First-principles data

hafnon (HfSiO₄), nearest-neighbor P_Si–Y_Hf pair, charge +1, spin 1/2, about Cs symmetry, nucleus: O with 1 Si at 1.59 Å, 1 Hf at 2.12 Å and 1 Y at 2.35 Å, 2.52 Å from the atom with the most spin | HSE | ¹⁷O Fermi contact term -1.22 MHz | anisotropic ¹⁷O hyperfine coupling constant b (A∥ = a + 2b) -5.16 MHz | electric quadrupole interaction constant eQV_zz/h of O-17 -3.06 MHz | electric field gradient asymmetry parameter 0.01 | N↑ − N↓ in the atom's Voronoi cell 0.029 electrons | p contribution to the site's PAW-sphere spin magnetisation 0.026 electrons
VC in Fm-3m, F trapped at a vacancy of C, F next to 6 V and 12 C, including the vacancy's formation, F taken from HF with release of H2, removed C referred to the pure element | PBEsol on rescaled r2SCAN geometries (remark: not checked against measurements; run without spin, though r2SCAN would give the crystal moments) | energy of solution ΔE_sol (ZPE not included) -0.04 eV | ΔE_sol (with r2SCAN ZPE correction) -0.11 eV
gaseous CuCp(py), name: (cyclopentadienyl)(pyridine)copper | G0W0@ωB97X-D3(BJ)//ωB97X-D3(BJ) (remark: not checked against measurements) | EB of occupied level 13 (numbered from the HOMO, degenerate levels grouped) 14.6 eV | EB of occupied level 14 (numbered from the HOMO, degenerate levels grouped) 15.2 eV | EB of occupied level 15 (numbered from the HOMO, degenerate levels grouped) 15.7 eV | EB of occupied level 16 (numbered from the HOMO, degenerate levels grouped) 16.4 eV | EB of occupied level 17 (numbered from the HOMO, degenerate levels grouped) 16.8 eV | EB of occupied level 18 (numbered from the HOMO, degenerate levels grouped) 17.0 eV
β-Si₃N₄(0001) surface with 6.0 NH₂/nm² and 6.0 NH/nm², reaction N-SiCl3* + NH2 → N-SiCl2(NH2)* + Cl (ligand's substitution by a radical; following N-H* + SiCl4 → N-SiCl3* + HCl; the grafted Si is bonded to one NH of the surface), 1.50 nm² supercell | transition-state theory on HSE06-D3(BJ)//r2SCAN+rVV10 with a CCSD(T) cluster correction (remark: not checked against measurements; its electronic state is in doubt; the products lie above the transition state) | log10 of the rate constant in s⁻¹ from the start of the path at 300 °C 7.3 | log10 of the rate constant in s⁻¹ from the start of the path at 400 °C 7.9
CHCHCCHCH surface species on a NiAl(100) slab with aluminum termination | rev-vdW-DF2 | shortest interfacial C–Al bond, adsorbate C to surface Al 2.04 Å | d_max(C-H) within the adsorbate 1.11 Å | r_max(C–C), adsorbate-internal bonds 1.44 Å
initially clean Ir(100) after adsorption of 3.4 F atoms per nm², reaction 1/2 F2(g) → F(surface), 1.18 nm² supercell | r2SCAN+rVV10 (remark: this method missed its lab check) | mean reaction energy between zero coverage and this coverage -3.07 eV | average ΔE of reaction over the coverage range from 0.9 per nm² to the present coverage -3.10 eV
a single Co adatom on Cu(111) with Zr in a quarter of its top layer | GGA-PBEsol (remark: not checked against measurements; the adatom is metastable, as it's lower once it enters or rearranges the surface; functionals disagree on its spin; the added element's arrangement is assumed) | adatom migration barrier for hopping in the most favorable direction 0.375 eV | surface exchange barrier 0.693 eV
Si₀.₅Ge₀.₅ grown pseudomorphically on Si(001), Ge atom (bonded to 2 Ge at 2.46 Å and 1 Si at 2.46 Å; 2.1 Å from the defect's centre; 4.7 Å into the Si0.5Ge0.5 from the interface) at a Si vacancy (charge -2; 3.5 Å into the Si0.5Ge0.5 from the interface) in a stack | r2SCAN ΔSCF on HSE06 geometries (remark: atoms' shifts narrowly missed their lab check; one small model of the interface) | ΔEB(Ge 2p) with respect to the mean EB inside the Si₀.₅Ge₀.₅ without the defect -0.92 eV
elementary step CH₃C(CH₂)CH₃* → CH₃C(CH)CH₃* + H* at the Al/Ru-terminated (110) surface of RuAl | RPBE//rev-vdW-DF2 | transition-state energy relative to the adsorbed reactant 0.34 eV | apparent activation barrier, referenced to the gas-phase reactant 0.15 eV
In₂O₃:S (Ia-3, 4.17% of O sites, [S] = 1.9×10²¹ cm⁻³), neutral dopants in a periodic supercell, undoped r2SCAN lattice parameters, without SOC | HSE06 on r2SCAN geometries (remark: not checked against measurements) | calculated average energy of the S p in-gap band measured from the valence-band maximum 0.48 eV | calculated minimum energy of the S p in-gap band above the VBM 0.46 eV | calculated sulfur p gap-level top above the VBM 0.50 eV | occupied fraction of the S p-like level inside the energy gap 100 % | S share of the in-gap S p level 30 %
hydroxylated hexagonal La2O3(0001), with 10.0 OH per nm², Cl atom (in Cl5Si2; bonded to Si) of the adsorbed product of the step O-H* + Si2Cl6 → O-Si(SiCl3)Cl2* + HCl (SiCl3 = trichlorosilyl), coverage 0.83 per nm² | HSE06 ΔSCF on r2SCAN+rVV10 geometries (remark: not checked against measurements; one of several forms of this termination; the surface is metastable, as it has a lower form; the product may have lower forms; a little less sure, as it converged slowly) | Cl 2p3/2 XPS chemical shift referenced to the Cl atom bonded to Si in the free Si₂Cl₆ molecule -4.59 eV
α-cristobalite SiO2(101) with 4.9 single silanols per nm², etch step (*CH2)(*O)2SiF + HF(g) + NH3(g) → (*CH2)(*O)SiF2 + *OH + NH3(g) (HF breaking the Si-O back bond, with NH3 as the proton's relay; CH2 in place of one of the site's O neighbours), 1.63 nm² cell | HSE06-D3(BJ)//r2SCAN+rVV10 with a CCSD(T) cluster correction (remark: not checked against measurements; a proton is already shared or passed in the adsorbed state) | E(slab with both reactants co-adsorbed) − E(slab) − ΣE(isolated molecules) -1.64 eV
adsorbed In monomer at a type-B step (triangular microfacet) on Al(111) | transition-state theory on r2SCAN+rVV10 (remark: this method missed its lab check on barriers; the prefactor is assumed, and may be tenfold off) | step-down rate per path via exchange with a step-edge atom at 25 °C 6e+08 s⁻¹ | step-down rate per path via exchange with a step-edge atom at 100 °C 2.7e+09 s⁻¹ | step-down rate per path via exchange with a step-edge atom at 250 °C 1.5e+10 s⁻¹ | step-down rate per path via exchange with a step-edge atom at 400 °C 3.9e+10 s⁻¹
adsorbate-free Ni(111), surface Ni atom (bonded to H and 9 Ni, and to S of the adsorbate; 0.1 Å above the adsorbate-free surface's top heavy atom) beside reacted EtSH (split into C2H5S (on Ni) and H (on Ni)), surface concentration Γ = 1.20 nm⁻² | r2SCAN+rVV10 (remark: other products may be lower) | bond length d(Ni-H) 1.67 Å | shortest Ni-Ni bond distance 2.43 Å | largest bonded Ni–Ni distance 2.57 Å | d(Ni–S_ads) 2.14 Å
the reaction Ta(CH3)3Cl2* → Ta(CH3)3Cl* + Cl* on Si-terminated TaSi2(10-12) precovered with 6.5 I per nm², 1.53 nm² cell | harmonic transition-state theory on RPBE//rev-vdW-DF2 (remark: the saddle has no imaginary mode on a rigid slab; the surface itself rearranges; the layer rearranges into a higher form than its reference, and a lower one may exist; the search may have missed a lower arrangement of the layer; the saddle is mainly another motion than the bond's breaking; may be too fast, as any rise to the separated fragments isn't counted) | log10 of the reactive sticking coefficient at 300 °C, neglecting site blocking by the layer -33.6
the aqueous cleavage of the Si-Si bond of SiH(SiH3)2-SiH3 (a cluster model of silicon) by F⁻, no further explicit waters, etchant at 1 mol/L, associative path | ωB97M-V/C-PCM//B3LYP-D4 (remark: this method missed its lab check; with so few waters the separated reactants lie too high, so the etchant seems too reactive) | free energy of the pre-reaction complex with respect to the isolated reactants at 25 °C -3.5 kJ mol⁻¹ | activation free energy from the separated reactants to the first transition state (Si–F bond formation) at 25 °C -1.4 kJ mol⁻¹ | Gibbs free energy change for forming the intermediate adduct from the separated reactants at 25 °C -27.0 kJ mol⁻¹ | Gibbs free energy of the product complex relative to the separated reactants at 25 °C 24.8 kJ mol⁻¹
rutile TiO2 in P42/mnm, Pd on Ti's site, charge -2, spin 1, about D2h symmetry | r2SCAN on HSE06 geometries | total oxygen spin population 0.48 electrons | total palladium spin population 1.24 electrons | total titanium spin population 0.28 electrons
In-Ga-Zn oxide (amorphous, 2:3:1 metal atomic ratio), O atom (bonded to 2 In, 1 Ga and 1 Zn; 3.53 Å from the defect) at interstitial H (charge -1; as a hydroxyl; nearest metals Ga at 2.4 Å, Ga at 2.8 Å, Zn at 2.8 Å, In at 2.9 Å and In at 3.1 Å) | r²SCAN (remark: not checked against measurements; a learned potential made the glass; it may ionize in a larger cell; metals trap two of the electrons, and in HSE06 such forms are almost never as stable as charge +1; includes a lasting rearrangement of the glass; without the cell's charged background, about 0.2 eV higher per unit of positive charge; with the core hole its sign may differ) | O 1s XPS binding energy shift (initial-state approximation) referenced to the mean of all O sites in the defect-free film -0.10 eV | O 1s BE shift (initial state only, same atom, defective minus pristine) 0.00 eV
an O vacancy near the interface of amorphous Al2O3 on amorphous InGa3Zn2O8, 0.7 Å into the amorphous Al2O3 from interface 1 | TASK (remark: one site in one model; one charge is only metastable; the same calculation in HSE06 missed its lab check) | (+1/0) charge transition level above the VBM of amorphous InGa₃Zn₂O₈ 3.04 eV
Nb1 Si2 in No. 180, C40 phase, under uniaxial tensile stress along [101̄0] | r²SCAN | volume change at 1% tensile strain 0.7 % | volume change at 2.5% tensile strain 1.7 % | volume change at 5% tensile strain 3.5 % | volume change at 7.5% tensile strain 5.2 % | volume change at 10% tensile strain 6.9 % | volume change at 12.5% tensile strain 8.5 %
Si1 Ti1 in No. 62, vacancy-mediated migration of Hf, on the Ti site, paired with a V_Ti, axes b < c < a, rich limits from the pure elements or spontaneous vacancy formation, competing phases ignored | r²SCAN (remark: this method missed its lab check; diffusion in real samples may be far faster) | Ti-rich activation energy for diffusion via equilibrium vacancies 6.88 eV | Si-rich activation energy for diffusion via equilibrium vacancies 5.27 eV
RP-structured Ba₄Ti₃O₁₀, (001)-oriented film under -2% biaxial strain, space group Fmm2 (No. 42) | r2SCAN+rVV10 (remark: not checked against measurements) | O contribution to the valence band maximum 0.99 | Ti contribution to the conduction band minimum 0.96
monoclinic ZrO₂, nearest-neighbor N_O–Y_Zr pair, charge -1, spin 1/2, on the O site with 4 Zr at a mean 2.21 Å, about C1 symmetry, nucleus: Zr with 6 O at 2.07 to 2.25 Å and 1 N at 2.25 Å, 2.25 Å from the atom with the most spin | DD-PBE0 on HSE06 geometries (remark: this charge is never the stable one; the sign means little, as η is near 1) | ⁹¹Zr nuclear quadrupole coupling constant (NQCC) -21.2 MHz
Al1 Os1 in No. 221, vacancy-mediated migration of Cd, substitutional on the Os site, paired with V_Os | optB86b-vdW on r2SCAN geometries (remark: not checked against measurements; an upper bound; activation energies built on it missed their lab check) | Em (3D) 2.95 eV | peak energy of the highest impurity–vacancy exchange step, measured from the most strongly bound impurity–vacancy pair 1.76 eV